First-principles data

r2SCAN gives Mg2ZnCdTeSe3 (Cm) an E_form of -1.01 eV/atom.
LDA gives AlAg7 (Fm-3m) (remark: doubtful) an electronic density of states near the Fermi level (within about 0.4 eV) of 0.258 states/eV per atom.
HSE06 predicts that the (100) surface of CaCo4As2 (P42/mnm) (14.4 Å film) (remark: doubtful: the cells may be in different spin or electronic states, so their differences needn't come from the stated change) has a maximum local spin moment of 2.110 Bohr magnetons.
LDA predicts that a neutral P vacancy (next to 3 Al and 1 In) in In4Al3P2As5 (P1) (28-atom cell) (remark: doubtful) has a total spin moment ms of the cell of 0.000 Bohr magnetons and a maximum local spin moment of 0.000 Bohr magnetons.
PBEsol gives a neutral nickel-on-scandium antisite defect in InNiIrSc (F-43m) (32-atom host supercell, chemical potentials taken from the elemental phases) an E_form of 2.23 eV.
r²SCAN+D3(BJ) gives Pb3BaO4 (Pm) (remark: doubtful: the cell and its end members may not have kept one structure) a formation energy referenced to the Pbcm phases of PbO and BaO of -36.57 meV/atom.
TM gives Ti3MoPt (Cmcm) (remark: doubtful: it includes the strain energy of another functional's geometry) an E_form of -0.51 eV/atom.
HSE06 gives Ru2EuAs2 (I4/mmm) a theoretical energy gap of 0.00 eV.
r2SCAN gives a neutral Ni vacancy (site 5 of 5) in MnPt3Ni8 (P2/m) (24-atom cell) an average outward displacement of the defect's nearest neighbors of -0.010 Å and a maximum atomic displacement in the host lattice of 0.105 Å.
HSE06 gives a neutral copper-on-uranium antisite defect in Cu2USi2 (P4/nmm) (30-atom host supercell, chemical potentials taken from the elemental phases) (remark: doubtful: it includes the strain energy of another functional's geometry) an E_form of 4.13 eV.
r²SCAN+SOC predicts that a (11-20)-oriented surface of TlRbI2 (R3m) (9.8 Å thick film) (remark: doubtful: it includes the strain energy of another functional's geometry) has an E_surf of 0.14 J m-2.
r2SCAN gives a neutral Mo vacancy (site 2 of 3) in Zr2TiMo3N6 (P312) (36-atom cell) an electronic density of states near the Fermi level (within about 0.4 eV) of 0.357 states/eV per atom.
rev-vdW-DF2 gives a sheet of Sc2BiSbTe6 (Cm) (2 layers) (remark: doubtful) an ionization potential of 5.31 eV.
WC predicts that Cl substituting for O (site 1 of 3) in a sheet of SnI2O6F2 (1 in 18) has a total spin moment ms of the cell of 1 Bohr magnetons and a maximum local spin moment of 0.461 Bohr magnetons.
PBEsol gives the (001) surface of OsSi2 (Cmce) (10.3 Å film) an E_surf of 2.26 J m-2.
AM05 predicts that In substituting for Sr in scheelite-type SrMoO4 (I41/a) (1 in 4) has a total spin moment ms of the cell of 0.959 Bohr magnetons and a maximum local spin moment of 0.393 Bohr magnetons.